DFT results

- monoclinic Sb4AsPS4 [Cm], Se-on-S substitution (SeS) (site 4 of 4), 1 in 12: PBEsol lattice constant a 10.53 Å, lattice constant b 3.934 Å, lattice constant c 12.15 Å, mean distance from the doped site to its 3 nearest neighbours 2.753 Å, change in volume per atom 0.764 %
- HfTiN2 [P4/mmm], Na substituting for Hf, 1 in 8: r²SCAN lattice constant a 3.109 Å, lattice constant c 4.390 Å, mean distance from the doped site to its 6 nearest neighbours 2.238 Å, change in volume per atom -0.272 %
- cubic In4Sb3As [P-43m], Sn-on-In substitution (SnIn), 25% Sn: r²SCAN lattice constant a 6.515 Å, mean distance from the doped site to its 4 nearest neighbours 2.854 Å, change in volume per atom 3.027 %
- ScN [I4/mmm], O substituting for N, under -1% of biaxial strain in the (001) plane, 1 in 16: PBEsol lattice constant a 3.126 Å, lattice constant c 4.491 Å, mean distance from the doped site to its 6 nearest neighbours 2.255 Å, change in volume per atom -0.174 %
- monoclinic NiRuSi [Pm]: PBEsol lattice constant a 5.013 Å, lattice constant b 3.872 Å, lattice constant c 7.306 Å
- monoclinic MoWSe2Te2 [Pm]: rev-vdW-DF2 lattice constant a 6.079 Å, lattice constant b 3.399 Å, lattice constant c 13.60 Å, β of the conventional cell 91.35 °
- sphalerite (ZnS), P-on-S substitution (PS), 12.5% P: PBE lattice constant a 5.444 Å, mean distance from the doped site to its 4 nearest neighbours 2.327 Å, change in volume per atom 0.225 %
- orthorhombic MoWVSi6 [Fmm2]: PBEsol lattice constant a 4.486 Å, lattice constant b 7.798 Å, lattice constant c 13.44 Å, density 7.051 g/cm³, mean distance to the nearest neighbour 2.566 Å, shortest distance between two atoms 2.555 Å
- trigonal CdMgSe2 [P3m1], P-on-Se substitution (PSe) (next to 1 Cd and 3 Mg), 25% P: PBE lattice constant a 4.234 Å, lattice constant c 7.166 Å, mean distance from the doped site to its 4 nearest neighbours 2.586 Å, change in volume per atom -1.897 %
- cubic BAs [F-43m], Se substituting for As, 1 in 16: PBEsol lattice constant a 4.777 Å, mean distance from the doped site to its 4 nearest neighbours 2.107 Å, change in volume per atom 0.132 %
- trigonal ZnMgO2 [P3m1]: PBE lattice constant a 3.298 Å, lattice constant c 5.204 Å
- tetragonal SnCdS2 [P4/mmm]: PBEsol lattice constant a 3.930 Å, lattice constant c 5.551 Å, density 5.717 g/cm³, mean distance to the nearest neighbour 2.776 Å, shortest distance between two atoms 2.776 Å
- cassiterite (SnO2), F-on-O substitution (FO), under +3% of biaxial strain in the (001) plane, 12.5% F: PBE lattice constant a 4.965 Å, lattice constant c 3.295 Å, mean distance from the doped site to its 3 nearest neighbours 2.273 Å, change in volume per atom 3.333 %
- wurtzite AlN: PBE lattice constant a 3.129 Å, lattice constant c 5.017 Å [lab value: a = 3.11, c = 4.979 Å (hexagonal)]
- W2NbTaS8, nanosheet: PBE lattice constant a 6.549 Å, lattice constant b 11.36 Å, height between the outermost atoms 3.136 Å
- ZnBe3O4, (010)-oriented film, about 10 Å thick (on the ordered crystal's own axes): PBE lattice constant a 2.800 Å, lattice constant b 7.273 Å, mean distance to the nearest neighbour 1.628 Å, height between the outermost atoms 9.063 Å